First-principles data

revPBE0 predicts that S substituting for O (site 1 of 2) in NaMn3O6 (C2/m) (1 in 18) has a net spin magnetization integrated over the cell of 24 μB and a maximum local spin moment of 2.899 μB.

TM gives a Co substitutional (site 1 of 3) in open-framework silicon (Si24) (1 in 60) a net spin magnetization integrated over the cell of 1 μB and a maximum local spin moment of 0.727 μB.

PBEsol gives the neutral H vacancy (1-fold site) in Cs₃PdH₅ (cesium palladium hydride) (P4/mbm, No. 127) (36-atom cell) a net spin magnetization integrated over the cell of 1 μB and a maximum local spin moment of 0.149 μB.

r2SCAN+rVV10 predicts that Cl at the S position (site 1 of 4) in CsCr₅S₈ (cesium chromium sulfide) (C2/m, No. 12) (12.5% Cl) (remark: not the ground state) has a net spin magnetization integrated over the cell of 16 μB and a maximum local spin moment of 3.198 μB.

mTASK predicts that Mo at the Nb position in Rb₂NbSeCl₅ (I4mm, No. 107) (1 in 4) has a net spin magnetization integrated over the cell of 0.994 μB and a maximum local spin moment of 1.391 μB.

BEEF-vdW predicts that the neutral Br vacancy in a sheet of YFBr₂ (36-atom cell) has a net spin magnetization integrated over the cell of 1 μB and a maximum local spin moment of 0.344 μB.

PBEsol gives Mg at the Ti position in LiNbO3-type zinc metatitanate (12.5% Mg) a net spin magnetization integrated over the cell of 1.931 μB and a maximum local spin moment of 0.145 μB.

r2SCAN+D3(BJ)-ATM gives As at the Te position (site 1 of 2) in Zn₈S₃Se₃Te₂ (P3m1, No. 156) (1 in 6) (remark: doubtful) a net spin magnetization integrated over the cell of 0.047 μB and a maximum local spin moment of 0.032 μB.

optB86b-vdW predicts that Ir substituting for In in wurtzite InP (P63mc) (1 in 18) (remark: doubtful) has a net spin magnetization integrated over the cell of 0.497 μB and a maximum local spin moment of 0.173 μB.

PBEsol predicts that the neutral Mn vacancy (site 2 of 2) in SrMnBi₂ intermetallic (C2, No. 5) (32-atom cell) (remark: doubtful: the moment doesn't fit the electron count, so bands are partly filled on this k-mesh) has a net spin magnetization integrated over the cell of 3.482 μB and a maximum local spin moment of 3.823 μB.

PBEsol gives Co at the Si position in orthorhombic magnesium silicon nitride (Pna2₁, No. 33) (1 in 8) a net spin magnetization integrated over the cell of 3 μB and a maximum local spin moment of 1.829 μB.

r2SCAN predicts that vanadium at the Sn position in Ag₂FeSnSe₄ (silver iron tin selenide) (Pmn2₁, No. 31) (1 in 4) has a net spin magnetization integrated over the cell of 1 μB and a maximum local spin moment of 3.400 μB.